compound & case & method & remark & log10(δD_s / cm³ s⁻¹) at 100 °C across [11$\bar{1}$], stoichiometric crystal & log10(δD_s / cm³ s⁻¹) at 300 °C across [11$\bar{1}$], stoichiometric crystal & log10(δD_s / cm³ s⁻¹) at 400 °C across [11$\bar{1}$], stoichiometric crystal \\
\hline
molybdenum vacancy on Si-terminated C11b MoSi$_{2}$(112) & terminating atoms displaced, lowest energy found at the periodicity of the truncated bulk & PBEsol + transition-state theory with r²SCAN vibrations & the same calculation in r2SCAN missed its lab check on pure metals' adatoms; its lowest form is Si vacancy plus Mo vacancy plus Si adatom; a lower path may exist; a lower form of the defect may exist; may depend on the cell's size; this form of the face wouldn't be stable in equilibrium; may not be converged with the cell's size & -85.0 & -57.8 & -50.3 \\